Rb₂SnAs₂Se₆ (P-3, no. 147) by r2SCAN+rVV10 -> formation energy -0.7 eV per atom
Fe₇Ni₃ (C2/m, no. 12) by DFT (r2SCAN) -> formation energy 0.0 eV per atom
Nb5Si3H (I4/mcm), no spin by DFT (r2SCAN) -> formation energy -0.7 eV per atom
Zn₃Te₂S (P3m1, no. 156) by r2SCAN+rVV10 -> formation energy -0.6 eV per atom
CaCuF₄ (I4/mcm, no. 140) by r2SCAN+U+rVV10 -> formation energy -3.1 eV per atom
Mg₆Ge₂Si (Immm, no. 71) by r2SCAN+rVV10 -> formation energy -0.3 eV per atom
LiLa2NbO6 (P21/c) by hybrid DFT (HSE06) -> formation energy -3.2 eV per atom
SrCaTi2O6 (Cmcm) by DFT (r2SCAN) -> formation energy -3.4 eV per atom
Mn₂FeAl₃ (P4/mmm, no. 123) by DFT (PBEsol) -> formation energy -0.2 eV per atom
Sc₃P₂ (Pnma, no. 62) by DFT (r2SCAN) -> formation energy -1.4 eV per atom
PtCrO₄ (Cmmm, no. 65) by r2SCAN+U -> formation energy -1.4 eV per atom
NdVGe₃ (P6₃/mmc, no. 194) by DFT (r2SCAN) -> formation energy -0.6 eV per atom